DFT results

compound; space group; system; method; remark; result
reaction CrOCl(g) + e⁻ → CrO⁺(g) + Cl(g) + 2e⁻; -; -; r2SCAN-D4//ωB97X-D3(BJ); not checked against measurements; thermochemical threshold energy at 0 K 12.82 eV
a-Si3N4 slab terminated by NH2 (4.3 nm⁻²) and NH (4.3 nm⁻²); -; reaction N-H* + SiHCl3 → N-SiHCl2* + HCl, 1.16 nm² cell, gas at 10 Pa; transition-state theory on HSE06-D3(BJ)//r2SCAN+rVV10; "r2SCAN+rVV10 missed its lab check on sticking probabilities; includes a surface proton's move; its edge-sharing tetrahedra may be unusually reactive; one patch of a glass that a learned potential made; the adsorbed by-product has given its proton to another atom; the slab has a lower form"; "log10 of the net rate per site in s⁻¹, ignoring competing reactions (150 °C) 4.3; log10 of the net rate per site in s⁻¹, ignoring competing reactions (250 °C) 4.0; log10 of the net rate per site in s⁻¹, ignoring competing reactions (350 °C) 3.4; log10 of the net rate per site in s⁻¹, ignoring competing reactions (450 °C) 2.9"
4H-SiC; P63mc; vacancy of Si next to interstitial F, 4H polytype, charge -1, spin 1, on the hexagonal site of Si, about Cs symmetry, nucleus: C with 4 Si at 1.87 to 1.90 Å, 2.89 Å from the atom with the most spin, mean of 2 alike; r2SCAN on HSE06 geometries; -; net spin on the atom (in its Voronoi cell) 0.027 electrons
beta-Ga2O3; C2/m; Pd on Ga's site, in its lowest form at each charge; DD-r2SCAN; not checked against measurements; relaxation volume (charge 0) 4.4 Å³
atomic hydrogen incorporated interstitially just below the (111)-oriented Cu surface; -; the most weakly bound atom of an adsorbed layer of 9.9 H atoms/nm² (5 per cell), with the others left on the surface, most stable site 2.15 to 4.3 Å deep; RPBE on rescaled rev-vdW-DF2 geometries; the same calculation in rev-vdW-DF2 missed its lab check on pure metals; energy relative to H on the surface 0.58 eV
an isolated pair of neutral H and N atoms; -; lowest electronic state found; scalar-relativistic r2SCAN; -; energy of the next electron configuration found above the lowest (0.05 Å apart) 0.56 eV
gaseous W(C5H5)(CO)3H; -; from the crystal with space group P21/c, 4 formula units per primitive cell; rev-vdW-DF2; -; "dipole moment 5.15 D; lowest harmonic wavenumber 29 cm-1; mean W-C bond length 2.218 Å"
bare Ru(0001); -; "reaction Ru(dmbd)(CO)3 → C9H9O3Ru* + H* (by C-H scission; Ru(dmbd)(CO)3 = tricarbonyl(2,3-dimethylbutadiene)ruthenium) at a full inhibitor layer of (dimethylamino)trimethylsilane (bound by SiMe3(NMe2) → SiC5H14N* + ½ H2; 1.9 per nm²), 1.57 nm² cell, gas at 10 Pa"; transition-state theory on optB88-vdW//r2SCAN+rVV10; "not checked against measurements; assumes that the H is carried off; the inhibitors move aside, over an unknown barrier; with estimated vibrations"; "log10 of the net rate per site in s⁻¹, ignoring competing reactions (150 °C) -10.5; log10 of the net rate per site in s⁻¹, ignoring competing reactions (250 °C) -9.1; log10 of the net rate per site in s⁻¹, ignoring competing reactions (350 °C) -8.0"
elementary step Al(CH3CH(CH2)CH3)(ads) → Al(ads) + CH3CH(CH2)CH3(ads) on the mixed Al/Co-terminated CoAl(110) surface; -; -; RPBE//rev-vdW-DF2; this method puts whole depositions too far uphill; reaction energy (each species adsorbed separately) 1.10 eV
tungsten disilicide; I4/mmm, tetragonal; free-standing 1.65 nm diameter [110] nanowire, 72 atoms per repeat, as W24Si48, 300 K, current along the wire; RPBE on rescaled r2SCAN geometries; "not checked against measurements; functionals differ widely on its moments; its moments gain little, and may vanish with more k-points; the k-mesh may miscount a channel"; "ballistic conductance (Fermi level shifted by -0.2 eV) 7.05 G₀; ballistic conductance (Fermi level shifted by -0.1 eV) 5.02 G₀; ballistic conductance (Fermi level shifted by +0.1 eV) 5.73 G₀; ballistic conductance (Fermi level shifted by +0.2 eV) 6.13 G₀"
reaction Al(hfac)Cl* → AlCl* + hfac* on Al-terminated θ-CuAl2(001); -; hfac: hexafluoroacetylacetonate; harmonic transition-state theory on RPBE//rev-vdW-DF2; "the surface itself rearranges; DFT didn't follow the whole path"; log10 of the backward rate constant in s⁻¹ (300 °C, per site at unit coverages) 8.5
diamond (carbon); -; substitutional O impurity, charge +1, 1 unpaired electron, no free-carrier scattering, 1e20 defects/cm³; PBEsol (partly with r2SCAN force constants) + T-matrix and Boltzmann transport; "the same calculation in r2SCAN missed its lab check on dopants that give free carriers; leaves out scattering by the defect's spin or reorientation; from a small supercell, whose images affect the defect strongly"; "mean phonon-defect scattering rate from the mass change alone (4 THz) 0.0051 ns⁻¹; mean phonon-defect scattering rate from the mass change alone (6 THz) 0.028 ns⁻¹; mean phonon-defect scattering rate from the mass change alone (8 THz) 0.097 ns⁻¹; mean phonon-defect scattering rate from the mass change alone (12 THz) 0.71 ns⁻¹; mean phonon-defect scattering rate from the mass change alone (16 THz) 4.5 ns⁻¹; mean phonon-defect scattering rate from the mass change alone (24 THz) 9.6 ns⁻¹"
clean (0001) facet of Co; -; "reaction Ru(EtCp)(NC4H4) → C11H12NRu* + H* (by C-H scission; Ru(EtCp)(NC4H4) = (ethylcyclopentadienyl)(pyrrolyl)ruthenium), 0.84 nm² cell, gas at 10 Pa"; transition-state theory on optB88-vdW//r2SCAN+rVV10; "r2SCAN+rVV10 missed its lab check on sticking probabilities; a higher saddle may lie on the way; assumes that the H is carried off; crowded by its periodic images; the adsorbed molecule has a nearly broken bond; with estimated vibrations"; "log10 of the net rate per site in s⁻¹, ignoring competing reactions (150 °C) -2.3; log10 of the net rate per site in s⁻¹, ignoring competing reactions (250 °C) 0.7; log10 of the net rate per site in s⁻¹, ignoring competing reactions (350 °C) 2.8; log10 of the net rate per site in s⁻¹, ignoring competing reactions (450 °C) 3.9"
germanium telluride(11-20) surface; R3m, rhombohedral; polar rhombohedral structure, 16.8 Å slab, with a stepped cut in a cell of 6.08 × 8.81 Å at 94°, for the Ge atom 2.03 Å below the outermost atom; r2SCAN; -; "Bader charge 0.44 e; shortest Ge-Te distance 2.747 Å"
amorphous InGaZnO4; -; "H atom (neighbours Zn at 1.76 Å (which has 4 O); nearest O at 2.40 and 2.43 Å) with the most spin in its sphere at interstitial H (charge 0; as H on metal; nearest metals Zn at 1.8 Å, Zn at 2.4 Å, Ga at 2.4 Å, In at 2.5 Å and In at 2.9 Å)"; r2SCAN; "a learned potential made the glass; this form is never the stable one in HSE06"; net s spin on the atom (in its PAW sphere) 0.240 electrons
the reaction IrCp(CO)2(g) + 2 H2O(g) → Ir(s) + 3/4 CpH(g) + 3/4 CO2(g) + 5/2 CO(g) + 9/4 H2(g); -; -; CCSD(T) with measured sublimation enthalpies; -; reaction enthalpy at 298 K 2.03 eV